Simulation summary

HSE06-D3(BJ)//r2SCAN+rVV10 with a ωB97M-V cluster correction run on Si(110) with a single hydrogen atom chemisorbed on each first-layer silicon atom, etch step (*Si)(*SiH)2Si(OH) + H2O(g) + H2O(g) → (*SiH)2Si(OH)2 + *SiH + H2O(g) (H2O breaking the Si-Si back bond, with a second H2O as the proton's relay), computational cell spanning 1.25 nm² in the surface plane (remark: not checked against measurements) finished: co-adsorption energy of the two reactant molecules (negative if bound) = -0.74 eV, energy of reaction for infinitely separated reactants and products = -0.54 eV, final-state energy relative to the separated reactants (products still adsorbed) = -0.96 eV, E_des of the gaseous product = 0.42 eV
HSE06-D3(BJ)//r2SCAN+rVV10 with a ωB97M-V cluster correction run on amorphous SiO2 with a free OH density of 1.4 nm⁻², etch step (*O)3Si(OH) + HF(g) + HF(g) → (*O)3SiF + HF(g) + H2O(g) (HF replacing OH, with a second HF as the proton's relay), four-coordinate Si site, Si-O = 1.62/1.63/1.65/1.66 Å in the initial state, 1.62 Å bond dissociates, 1.45 nm² periodic cell (remark: not checked against measurements; one patch of a glass that a learned potential made; one site of one small amorphous model; the surface is metastable, as it has a lower form) finished: co-adsorption energy of the two reactant molecules (negative if bound) = -1.30 eV, energy of reaction for infinitely separated reactants and products = -0.38 eV, final-state energy relative to the separated reactants (products still adsorbed) = -0.85 eV, energy to remove the two co-adsorbed product molecules to the gas phase = 0.47 eV
HSE06-D3(BJ)//r2SCAN+rVV10 run on non-crystalline Si3N4 with areal densities of 4.3 fluorine atoms/nm² and 4.3 NH groups/nm², etch step (*N)2SiF2 + HF(g) + H2O(g) → (*N)SiF3 + *NH + H2O(g) (HF breaking the Si-N back bond, with H2O as the proton's relay; once the site has reacted with 1 HF), central Si with r(Si–F) = 1.58, 1.58 Å and r(Si–N) = 1.72, 1.74 Å before reaction, scissile bond 1.72 Å, A_cell = 1.16 nm² (remark: not checked against measurements; one patch of a glass that a learned potential made; one site of one small amorphous model; the surface is metastable, as it has a lower form) finished: co-adsorption energy of the two reactant molecules (negative if bound) = -1.10 eV, net energy change from separated reactants to separated products at the best site located = -1.37 eV